Calculated properties

Compound & Space group & Method & Result \\
\hline
Sr2NiBON & P4/nmm & r²SCAN+rVV10 & theoretical density 5.30 g/cm3; energy above the convex hull of competing phases 16 meV atom⁻¹; energy of cohesion 5.38 eV atom⁻¹; electronic DOS g(E$_{F}$) 0.03 per eV per atom \\
Ni5Al4Ge2 & P-3m1 & DFT (r2SCAN) & theoretical density 6.53 g/cm3; energy above the convex hull of competing phases 51 meV atom⁻¹; energy of cohesion 4.61 eV atom⁻¹; electronic DOS g(E$_{F}$) 0.26 per eV per atom \\
Ni3Se8 & R-3 & DFT (r2SCAN) & theoretical density 6.30 g/cm3; energy above the convex hull of competing phases 31 meV atom⁻¹; energy of cohesion 3.34 eV atom⁻¹; electronic DOS g(E$_{F}$) 0.38 per eV per atom \\
ThCeO$_{4}$ & R$\bar{3}$m, No. 166 & DFT (r2SCAN) & theoretical density 8.60 g/cm3; energy above the convex hull of competing phases 7 meV atom⁻¹; energy of cohesion 7.50 eV atom⁻¹ \\
ordered Mg$_{0.25}$Hg$_{0.25}$Cd$_{0.5}$Se & I$\bar{4}$2m, No. 121 & r²SCAN+rVV10 & theoretical density 5.70 g/cm3; energy above the convex hull of competing phases 18 meV atom⁻¹; energy of cohesion 2.78 eV atom⁻¹ \\
InGdO$_{3}$ & P6$_{3}$cm, No. 185 & DFT (r2SCAN) & theoretical density 7.38 g/cm3; energy above the convex hull of competing phases -5 meV atom⁻¹; energy of cohesion 5.78 eV atom⁻¹ \\
ZnSF2 & R3 & DFT (r2SCAN) & theoretical density 2.67 g/cm3; energy above the convex hull of competing phases 159 meV atom⁻¹; energy of cohesion 3.30 eV atom⁻¹ \\
W3Se2S4 & Cm & vdW-DF3-opt2 & theoretical density 8.25 g/cm3; energy above the convex hull of competing phases 3 meV atom⁻¹ \\
ThNiN$_{2}$ & P4/mmm, No. 123 & DFT (r2SCAN) & theoretical density 10.46 g/cm3; energy above the convex hull of competing phases 30 meV atom⁻¹; energy of cohesion 6.11 eV atom⁻¹; electronic DOS g(E$_{F}$) 0.31 per eV per atom \\
PtSi$_{15}$O$_{32}$ & C2, No. 5 & r²SCAN0 & theoretical density 5.08 g/cm3; energy above the convex hull of competing phases 205 meV atom⁻¹ \\
HgCu$_{2}$SiSe$_{2}$S$_{2}$ & C2, No. 5 & r²SCAN+rVV10 & theoretical density 5.85 g/cm3; energy above the convex hull of competing phases 21 meV atom⁻¹; energy of cohesion 3.59 eV atom⁻¹ \\
La$_{3}$Si & Cmcm, No. 63 & DFT (r2SCAN) & theoretical density 5.82 g/cm3; energy above the convex hull of competing phases 89 meV atom⁻¹; energy of cohesion 4.48 eV atom⁻¹; electronic DOS g(E$_{F}$) 0.94 per eV per atom \\
La$_{6}$Cs$_{2}$Ge$_{5}$Se$_{7}$ & P$\bar{6}$2m, No. 189 & DFT (r2SCAN) & theoretical density 5.06 g/cm3; energy above the convex hull of competing phases 194 meV atom⁻¹; energy of cohesion 4.56 eV atom⁻¹; electronic DOS g(E$_{F}$) 0.29 per eV per atom \\
Al$_{4}$Mg$_{19}$Ca$_{6}$ & F$\bar{4}$3m, No. 216 & DFT (r2SCAN) & theoretical density 1.85 g/cm3; energy above the convex hull of competing phases 20 meV atom⁻¹; energy of cohesion 2.16 eV atom⁻¹; electronic DOS g(E$_{F}$) 0.55 per eV per atom \\
Sn$_{3}$Mg & P3m1, No. 156 & DFT (r2SCAN) & theoretical density 4.85 g/cm3; energy above the convex hull of competing phases 93 meV atom⁻¹; electronic DOS g(E$_{F}$) 0.24 per eV per atom \\
V$_{2}$ScO$_{4}$ & R3m, No. 160 & DFT (r2SCAN) & theoretical density 4.44 g/cm3; energy of cohesion 6.47 eV atom⁻¹ \\
Zr$_{2}$ScN & R3m, No. 160 & DFT (r2SCAN) & theoretical density 5.74 g/cm3; energy above the convex hull of competing phases 27 meV atom⁻¹; energy of cohesion 6.12 eV atom⁻¹; electronic DOS g(E$_{F}$) 0.50 per eV per atom \\
RhNiTa & Ama2, No. 40 & DFT (r2SCAN) & theoretical density 13.49 g/cm3; energy of cohesion 6.45 eV atom⁻¹; electronic DOS g(E$_{F}$) 0.447 per eV per atom \\
KLiBa2Ge4Te & P-42m & r²SCAN+rVV10 & theoretical density 4.13 g/cm3; energy above the convex hull of competing phases 208 meV atom⁻¹; energy of cohesion 3.50 eV atom⁻¹ \\
Fe$_{3}$Co$_{2}$Li$_{3}$O$_{8}$ & Im$\bar{3}$m, No. 229 & r²SCAN+U & theoretical density 4.82 g/cm3; energy above the convex hull of competing phases 44 meV atom⁻¹ \\
Fe2TaGa & Fm-3m & r²SCAN+rVV10 & theoretical density 12.05 g/cm3; energy above the convex hull of competing phases 53 meV atom⁻¹; energy of cohesion 5.47 eV atom⁻¹ \\
WCuRbTe$_{4}$ & I$\bar{4}$, No. 82 & r²SCAN+rVV10 & theoretical density 6.05 g/cm3; energy of cohesion 3.65 eV atom⁻¹ \\
CrAg$_{3}$Ge$_{12}$Te$_{16}$ & R3m, No. 160 & DFT (r2SCAN) & theoretical density 6.34 g/cm3; energy above the convex hull of competing phases 52 meV atom⁻¹; energy of cohesion 3.03 eV atom⁻¹; electronic DOS g(E$_{F}$) 0.25 per eV per atom \\
Cs3TiF7 & P4/mbm & r²SCAN+rVV10 & theoretical density 4.47 g/cm3; energy above the convex hull of competing phases -2 meV atom⁻¹; energy of cohesion 4.70 eV atom⁻¹ \\